[PBE+D3] InSb3Te6 (Cm, No. 8) (remark: doubtful): density of states within about 0.2 eV of the Fermi level = 0.085 states/eV per atom
[DFT-PBEsol] HfTi2CN2 (010) surface (Imm2, No. 44), film thickness 4.3 Å: density of states within about 0.2 eV of the Fermi level = 0.447 states/eV per atom
[DFT-PBE] NiPtGe2 (100) surface (Pmn2_1, No. 31), film thickness 3.6 Å: density of states within about 0.2 eV of the Fermi level = 0.425 states/eV per atom
[DFT (LDA)] Heusler Pd2LiGe: density of states within about 0.2 eV of the Fermi level = 0.447 states/eV per atom, mean Fermi velocity = 7.128 10⁵ m/s
[revPBE] Cd3Au (111) surface (Pm-3m, No. 221), film thickness 7.4 Å (remark: doubtful): density of states within about 0.2 eV of the Fermi level = 0.302 states/eV per atom
[DFT-PBE] BiLi5 (10-10) surface (R32, No. 155), film thickness 9.1 Å: density of states within about 0.2 eV of the Fermi level = 0.372 states/eV per atom
[DFT-PBE] TaHfO4 (11-20) surface (R-3m, No. 166), film thickness 7.1 Å: density of states within about 0.2 eV of the Fermi level = 0.396 states/eV per atom
[DFT-PBEsol] IrAgTe4 (P21/c), (010) surface, 9.9 Å film: density of states within about 0.2 eV of the Fermi level = 0.325 states/eV per atom
[DFT-PBE] RuMo (11-20) surface (P-6m2, No. 187), film thickness 5.5 Å: density of states within about 0.2 eV of the Fermi level = 1.140 states/eV per atom
[DFT-r2SCAN] Ag2In (R-3m), (11-20) surface, 7.8 Å film: density of states within about 0.2 eV of the Fermi level = 0.294 states/eV per atom
[DFT-PBEsol] WGeSi (110) surface (I4mm, No. 107), film thickness 11.5 Å: density of states within about 0.2 eV of the Fermi level = 0.587 states/eV per atom
[DFT-PBE] Bi2In2Ni3 (C2/m, No. 12): density of states within about 0.2 eV of the Fermi level = 0.524 states/eV per atom
[DFT-PBEsol] Ru2Si (100) surface (Pnma, No. 62), film thickness 10.5 Å: density of states within about 0.2 eV of the Fermi level = 0.856 states/eV per atom
[DFT-PBEsol] TiHfSi2 (Pmc2_1, No. 26): density of states within about 0.2 eV of the Fermi level = 0.286 states/eV per atom
[DFT-PBEsol] CoCuSi4 (R-3m), (11-20) surface, 3.9 Å film: density of states within about 0.2 eV of the Fermi level = 0.392 states/eV per atom
[DFT-PBEsol] trirutile cobalt antimonate (100) surface, film thickness 7.0 Å: density of states within about 0.2 eV of the Fermi level = 0.297 states/eV per atom, spin polarisation near the Fermi level = -78.58 %, largest spin moment on one atom = 2.612 μB
[DFT-PBEsol] B2 CoFe (110) surface, film thickness 5.9 Å: density of states within about 0.2 eV of the Fermi level = 0.774 states/eV per atom, spin polarisation near the Fermi level = -50.85 %, largest spin moment on one atom = 2.811 μB
[DFT-PBEsol] Si3CGe2 (P3m1, No. 156): density of states within about 0.2 eV of the Fermi level = 0.141 states/eV per atom
[DFT-PBE] WHfO4 (Cmmm, No. 65): density of states within about 0.2 eV of the Fermi level = 0.726 states/eV per atom
[DFT-PBEsol] CuCo (P-6m2, No. 187): density of states within about 0.2 eV of the Fermi level = 1.035 states/eV per atom, mean Fermi velocity = 3.121 10⁵ m/s, spin polarisation near the Fermi level = -67.29 %, largest spin moment on one atom = 1.619 μB, shear modulus (Hill average) = 75.73 GPa, Young's modulus (Hill average) = 202.3 GPa
[optB88-vdW] Al2NiCo (100) surface (P2_1, No. 4), film thickness 9.1 Å: density of states within about 0.2 eV of the Fermi level = 0.587 states/eV per atom
[DFT-PBE] LiAg2 (P-3m1), (0001) surface, 13.7 Å film: density of states within about 0.2 eV of the Fermi level = 0.298 states/eV per atom
[DFT-r2SCAN] Al2Ba3Si2, slab model of the (010) surface, roughly 10 Å in thickness, outermost Ba sites occupied by La: density of states within about 0.2 eV of the Fermi level = 0.711 states/eV per atom
[DFT-PBE] body-centered cubic niobium (110) surface, film thickness 7.0 Å: density of states within about 0.2 eV of the Fermi level = 1.339 states/eV per atom